Compound  Case  Theory  Remark  Relative enthalpy ΔH at 298 K (isolated reactants taken as zero) [kJ mol⁻¹]
the product complex of the gas-phase ligand exchange Hf(CH3O)2(CH3)2 + Al(CH3)3 → Hf(CH3O)(CH3)3 + Al(CH3O)(CH3)2  singlet  PBE0-D3(BJ)//ωB97X-D3(BJ)  not checked against measurements  -127.9